Computed values

## C-type Y₂O₃, Pt substitutional on Y (PtY), Wyckoff 24d, CN = 6 (O), d_avg = 2.28 Å
DD-RSH-CAM results
remark: spin-orbit coupling matters here, and is left out; less sure for a partly filled d or f shell; the host's gap may be too wide
ε(+2/+1) − Ev: 1.78 eV
Ec − ε(+2/+1): 5.30 eV
ε(+1/0) − Ev: 3.25 eV
Ec − ε(+1/0): 3.83 eV
ε(0/-1) − Ev: 3.52 eV
Ec − ε(0/-1): 3.57 eV

## hydrogen-passivated silicon (110) surface outside the reaction site, reaction B2H6(g) → BH3* + BH3(g) (dissociative adsorption) at two bonded surface atoms (bare Ge and bare Ge), 1.25 nm² surface cell
RPBE//r²SCAN+rVV10 results
remark: not checked against measurements
E_ads before reaction (negative = bound): 0.19 eV
energy change on going from the separated reactants to the separated products: 1.27 eV
best-site reaction energy including product desorption, from separated reactants to separated products (best of the sites found): 1.25 eV

## 4H-SiC, Fe at an interstitial site (Feᵢ), using elemental reference phases for the atomic chemical potentials
rev-vdW-DF2 with HSE06 band edges results
remark: a lower state may be missing; not checked against measurements
ΔHf (EF = E_VBM + Eg/2): 5.19 eV
thermodynamically stable charge state at EF = E_VBM + Eg/2: 0.00 e

## interface joining the (111) face of fcc iridium to the (110) face of CsCl-type RhAl, layers bottom-up, 15:8 surface cells, max. strain 1.6%, close-packed directions parallel
DFT-r2SCAN results
remark: this method missed its lab check; an idealized interface
Wad (RhAl on Ir): 4.04 J m⁻²

## amorphous Si₃N₄ slab terminated by F (4.3 per nm²) and NH (4.3 per nm²), reaction Ru(tmm)(CO)3 → Ru(tmm)(CO)2* + CO (Ru(tmm)(CO)3 = tricarbonyl(trimethylenemethane)ruthenium), in-plane cell area 1.16 nm², pressure of the gas 10 Pa
transition-state theory on rev-vdW-DF2//r²SCAN+rVV10 results
remark: this method missed its lab check on sticking probabilities; its edge-sharing tetrahedra may be unusually reactive; one patch of a glass that a learned potential made; the slab has a lower form; with estimated vibrations
Arrhenius activation energy for reaction from the adsorbed state (250 °C): 1.88 eV
log10(k/s⁻¹) from the adsorbed state at 250 °C: -4.8
log10 kr (reverse reaction, kr in s⁻¹) at 250 °C: 7.9
decadic logarithm of the reaction probability per incident molecule at 250 °C: -17.3

## NbCl₅ adsorbate on a distorted, bare cubic TaN(100) slab, 0.65 intact molecules per nm²
rev-vdW-DF2 results
remark: distant slab atoms move, so it may depend on the cell's size; the thin slab distorts; the surface is metastable, as it has a lower form
closest bonding distance of adsorbate Nb to surface Ta: 2.88 Å

## Σ75 (7-51)[11-2] symmetric tilt grain boundary in diamond-cubic Ge
DFT-PBEsol results
remark: not checked against measurements
interfacial energy of the grain boundary: 0.357 J m⁻²

## bare TiN(100), reaction [C4H9O3P]H* + MoCl5 → [C4H9O3P]MoCl4* + HCl at a full inhibitor layer of butylphosphonic acid (bound by BuPO3H2 → PC4H10O3* + ½ H2; 5.6 per nm²), less one molecule per cell,, 1.78 nm² cell, gas at 10 Pa
transition-state theory on optB88-vdW//r²SCAN+rVV10 results
remark: not checked against measurements; an unconfirmed saddle; each molecule is taken to wait as the bound ion; the adsorbed precursor is ionized, so this holds only at about one per cell; with estimated vibrations
Arrhenius activation energy for reaction from the adsorbed state (400 °C): 1.19 eV
log10(k/s⁻¹) from the adsorbed state at 400 °C: 1.9

## Al (Fm-3m), N trapped at a vacancy, N next to 4 Al, including the vacancy's formation, N taken from N2 gas
PBEsol on rescaled r²SCAN geometries results
remark: not checked against measurements; a site further from the vacancy may bind it more
E_sol (no ZPE): -0.11 eV
solution energy including r2SCAN zero-point energy: -0.07 eV

## methylated amorphous SiO2 (a model of SiOCH), with 2.8 Si-CH3 and 1.4 OH per nm², reaction O-H* + Mo(NMe2)4 → O-Mo(NMe2)3* + HNMe2 (Mo(NMe2)4 = tetrakis(dimethylamido)molybdenum), 1.45 nm² cell
HSE06-D3(BJ)//r²SCAN+rVV10 results
remark: r2SCAN+rVV10 missed its lab check on barriers; one patch of a glass that a learned potential made; the slab may have a lower form
energy barrier with respect to the adsorbed state: 0.14 eV
TS energy relative to separated reactants: -0.89 eV

## diamond cubic Si (Fd-3m), Re on Si's site, in its lowest form at each charge
DFT-r2SCAN results
trace of the relaxation volume tensor for q = -1, EF at the VBM: 0.3 Å3
defect relaxation volume in charge state -1 at EF = E_CBM: 3.2 Å3
linear strain dependence of the formation energy under in-plane biaxial tension on (001), defect charge -1, Fermi level pinned at the valence band edge: -3 meV/%
strain coefficient of the formation energy for uniaxial stress along [110], tension positive, charge state q = -1, EF = VBM: -1 meV/%

## initially bare monoclinic HfO2(-111), after adsorbing 0.8 HBr per nm², 1.31 nm² cell
r²SCAN+rVV10 results
remark: from a provisional projection
pre-modification mean ICOHP of the back bonds to O that survive, at surface Hf that becomes bonded to 1 added Br: -4.89 eV
average Hf-O back-bond ICOHP after surface modification (unbroken bonds, surface Hf with 1 added Br): -4.31 eV

## unsupported w-AlN(10-10) film (P6_3mc, 6 cation layers), +2% equibiaxial strain, adsorbate-free
one-shot HSE06 on r²SCAN+rVV10 orbitals and geometries results
remark: not checked against measurements; the k-mesh can miss a band edge
mean ionization potential (IP) of the top and bottom surfaces: 6.46 eV
electron affinity averaged over both surfaces: 2.22 eV
calculated energy gap (counting any surface states): 4.24 eV

## the second intermediate in the aqueous cleavage of the Y-O bond of YCl2(H2O)-OY(OH)2(H2O) (a cluster model of Y2O3) by H3PO4, 3 further explicit waters, etchant at 1 mol/L, a path on which the metal first binds the new group; at this point: with the bond whole and a new group other than water on the metal
B3LYP-D4/C-PCM results
r(Y–O_leaving): 2.531 Å

## zinc blende BN, O at an interstitial site (Oᵢ), charge state q = 0
r²SCAN + T-matrix and Boltzmann transport results
remark: this method missed its lab check
phononic thermal conductivity at 300 K with 1 × 10¹⁷ defects per cubic centimeter: 813 W/(m·K)
phononic thermal conductivity at 300 K with 1 × 10¹⁸ defects per cubic centimeter: 800 W/(m·K)
kL (300 K, defect conc. 1e19 cm⁻³): 704 W/(m·K)
κL at 300 K with 1 × 10²⁰ defects/cm³: 417 W/(m·K)
300 K lattice thermal conductivity at a defect density of 1E21 cm-3: 171 W/(m·K)

## clean Cu(111) surface, MoOF4 adsorbed, in-plane cell area 0.88 nm², pressure of the gas 10 Pa
transition-state theory on r²SCAN+rVV10 results
log10 of the equilibrium site occupancy (fraction of sites) by the intact molecule at 250 °C, neglecting reactions: -0.6

## (100) slab in vacuum with 6 cation layers cleaved from bulk θ-Al₂O₃ (space group C2/m), orientation referred to a 11.8 Å × 2.9 Å × 5.6 Å cell, 2×1 periodic cell, after adsorption of 2 H₂O per 33 Å² on each face
r²SCAN+rVV10 results
remark: not checked against measurements; sensitive to the arrangement of H; the k-mesh can miss a band edge
mean ionization potential (IP) of the top and bottom surfaces: 6.07 eV
electron affinity averaged over both surfaces: 1.19 eV
calculated energy gap (counting any surface states): 4.88 eV

## CN* adlayer on β-Mo₂N(001) (Mo/N termination), surface cell area 1.08 nm²
RPBE//rev-vdW-DF2 results
remark: not checked against measurements
adlayer formation energy per adsorbate at 0.9 nm⁻², from CH₄(g), NH₃(g) and H₂(g): 1.82 eV
adlayer formation energy per adsorbate at 1.9 nm⁻², from CH₄(g), NH₃(g) and H₂(g): 1.88 eV
adlayer formation energy per adsorbate at 3.7 nm⁻², from CH₄(g), NH₃(g) and H₂(g): 1.96 eV
adlayer formation energy per adsorbate at 5.6 nm⁻², from CH₄(g), NH₃(g) and H₂(g): 2.18 eV
adlayer formation energy per adsorbate at 7.4 nm⁻², from CH₄(g), NH₃(g) and H₂(g): 2.54 eV
adlayer formation energy per adsorbate at 8.3 nm⁻², from CH₄(g), NH₃(g) and H₂(g): 2.67 eV

## Cu₂O(100) with bridging OH at an areal density of 5.6/nm², standing in for copper's native oxide, reaction [C5H7O2]* + Ru(tmm)(CO)3 → [C5H7O2]Ru(tmm)(CO)2* + CO (Ru(tmm)(CO)3 = tricarbonyl(trimethylenemethane)ruthenium) at a full inhibitor layer of acetylacetone (enol) (bound by Hacac + OH* → C5H7O2* + H2O; 2.8 per nm²), less one molecule per cell,, in-plane cell area 1.43 nm², pressure of the gas 10 Pa
transition-state theory on HSE06-D3(BJ)//r²SCAN+rVV10 results
remark: not checked against measurements; an unconfirmed saddle; the separated products may be too high; with estimated vibrations
log10(net TOF / s⁻¹) at 150 °C, without competing reactions: -21.9
log10(net TOF / s⁻¹) at 250 °C, without competing reactions: -18.0
log10(net TOF / s⁻¹) at 350 °C, without competing reactions: -15.3

## monoclinic indium gallium zinc oxide InGaZnO₄ (P2/m), Hf substitutional on In complexed with an O interstitial (Hf_In–Oᵢ), ordered rows of Ga and Zn, defect charge +1, C1 (pseudo-Cs) symmetry
PBEsol at r²SCAN's lattice results
bond length r(O–O) in the defect center: 1.446 Å

## amorphous TiO₂ with 4.1 OH/nm², tetrakis(dimethylamido)hafnium adsorbed on a full inhibitor layer of (dimethylamino)trimethylsilane (bound by SiMe3(NMe2) + H* → SiC3H9* + C2H7N; 3.4 per nm²), less one molecule per cell,, 1.46 nm² supercell
transition-state theory on rev-vdW-DF2//r²SCAN+rVV10 results
remark: not checked against measurements; one patch of a glass that a learned potential made; with estimated vibrations
Arrhenius activation energy Ea,des for desorption of the intact molecule, T = 250 °C: 0.69 eV
decadic logarithm of the molecular desorption rate constant in s⁻¹ at 150 °C: 10.8
decadic logarithm of the molecular desorption rate constant in s⁻¹ at 250 °C: 12.4

## amorphous In-Ga-Zn-O (In:Ga:Zn = 3:1:2), In atom (bonded to 5 O; to 6 O without the defect; 2.29 Å from the defect) at an O vacancy (charge +2; the missing O was bonded to 4 In; nearest metals In at 2.0 Å, In at 2.3 Å, In at 2.4 Å, In at 2.4 Å and Ga at 3.3 Å)
LAK on r²SCAN geometries results
remark: such values missed their lab check, which had only other elements; a learned potential made the glass; includes a lasting rearrangement of the glass
¹¹⁵In quadrupolar coupling constant C_Q: 186 MHz

## NiAl(110) (clean surface), surface Ni atom (bonded to 6 Al and 4 Ni, and to Mo of the adsorbate; 0.3 Å below the adsorbate-free surface's top heavy atom) beside intact adsorbed MoCl5, coverage = 1.08/nm2
PBEsol ΔSCF on r²SCAN+rVV10 geometries results
remark: its lab check passed, but had no case like this; may be in another magnetic state
Ni 2p3/2 XPS peak position on a Fermi-referenced binding-energy scale calibrated with one measured line: 852.49 eV
ΔEB(Ni 2p3/2) relative to the substrate line: -0.38 eV

## dissociation step *CHCHCCO → *CHCHC + *CO on the (10-15) facet of Ru
RPBE//rev-vdW-DF2 results
remark: not checked against measurements
energy of reaction with all species adsorbed separately: -1.07 eV

## aniline adsorbed on fluorinated monoclinic ZrO2(-111), with 18.0 F per nm², 0.75 intact molecules per nm²
rev-vdW-DF2//r²SCAN+rVV10 results
remark: not checked against measurements; the surface is metastable, as it has a lower form; a bond of the surface opens
E_ads (negative for stable adsorption): -1.19 eV

## Si–N bond cleavage by HF at Si(NH₂)₂-NH in the Si(NH₂)₂NH(SiH₂NH)₃ ring (silicon nitride cluster model) in aqueous solution, associative pathway, 3 additional explicit waters, etchant concentration 1 mol/L
ωB97M-V/SMD//B3LYP-D4 results
remark: this method missed its lab check; probably overstates the barrier, as another protonated group would leave first; ωB97M-V's Si-N barriers are far below those from measured etch rates
gas-phase electronic contribution to ΔG‡ at 25 °C: 57.2 kJ mol⁻¹
continuum solvation contribution to ΔG‡ at 25 °C: 15.5 kJ mol⁻¹
zero-point energy contribution to the Gibbs free energy of activation at 25 °C: -12.1 kJ mol⁻¹
thermal enthalpy contribution to ΔG‡ at 25 °C: -3.0 kJ mol⁻¹
entropy correction (-TΔS) to the Gibbs activation energy at 25 °C: 4.8 kJ mol⁻¹

## C₂H₆(a) → 2 CH₃(a) over Mo(110)
r²SCAN+rVV10//rev-vdW-DF2 results
remark: not checked against measurements
energy of reaction with all species adsorbed separately: -1.09 eV

## entrance complex for the MoF₅ + HF abstraction channel of the gas-phase H + MoF₆ reaction, spin multiplicity 2
ωB97M-V//ωB97X-D3(BJ) results
remark: not checked against measurements
enthalpy minus the summed enthalpies of the isolated reactants, all at 298 K: 0.9 kJ mol⁻¹

## tetragonal lanthanum iridium arsenide LaIrAs (I4₁md), crystal structure from r2SCAN
DFT-PBEsol results
Sharvin conductance per unit area through the (001) plane: 0.282 ×10¹⁵ S/m²
Sharvin conductance per unit area through the (100) plane: 0.327 ×10¹⁵ S/m²
Sharvin conductance per unit area through the (110) plane: 0.385 ×10¹⁵ S/m²
Sharvin conductance per unit area through the (101) plane: 0.338 ×10¹⁵ S/m²
Sharvin conductance per unit area through the (111) plane: 0.386 ×10¹⁵ S/m²

## Zn solutes at the symmetric Σ11 (113)[1-10] tilt boundary in fcc Ir, substitutional at Ir site, 8.16 solute atoms/nm²
r²SCAN + Landauer transport results
remark: this method missed its lab check on pure metals' clean boundaries; may not be converged
RA_doped − RA_clean: 0.423 fΩ m²
specific resistance: 0.708 fΩ m²
mean reflection coefficient for electrons: 59.1 %
conductance per area from the Landauer formula: 0.8343 ×10¹⁵ S/m²

## cubic Rh (Fm-3m), tungsten impurity atoms dissolved
DFT-r2SCAN results
remark: this method missed its lab check on differences between solutes
Q_vac (equilibrium, from the most stable site): 4.18 eV

## clean W(110) surface, 1-hexene adsorbed, 1.13 nm² supercell
r²SCAN+rVV10 results
shortest adsorbate–surface C–W distance (C of the adsorbate, W of the surface): 2.17 Å
shortest adsorbate–surface H–W distance (H of the adsorbate, W of the surface): 2.00 Å
max. intramolecular C-C elongation (adsorbed vs. gas phase): 14 %
q_Bader of the adsorbed molecule: -0.92 e